When the cubic double perovskite Ba₂CaOsO₆ (110) surface (thickness t = 9.0 Å) is calculated with PBE (remark: doubtful), the net spin moment is 0.20 μ_B/atom.